First-principles data

| Crystal | System | Theory | Remark | Result |
|---|---|---|---|---|
| Zn_Al near the a-Al$_{2}$O$_{3}$/a-InGa$_{3}$Zn$_{2}$O$_{8}$ interface | 0.2 Å from interface 2 in a-Al$_{2}$O$_{3}$, coordinated by 4 O | TASK | one site in one model; the glass itself may hold the carrier; involves a charge at which the stack's own anions bond to each other; the same calculation in HSE06 missed its lab check | (+1/-1) charge transition level above the a-InGa$_{3}$Zn$_{2}$O$_{8}$ VBM 0.32 eV |
| Zn_Hf near the a-HfO$_{2}$/a-InGa$_{3}$Zn$_{2}$O$_{8}$ interface | 2.5 Å from interface 2 in a-HfO$_{2}$, coordinated by 6 O | r²SCAN | one site in one model; one charge is only metastable; the glass itself may hold the carrier; includes a wider rearrangement of the stack; involves a charge at which the stack's own anions bond to each other; not converged with the cell's size; the same calculation in HSE06 missed its lab check | (+1/0) charge transition level above the a-InGa$_{3}$Zn$_{2}$O$_{8}$ VBM -0.08 eV |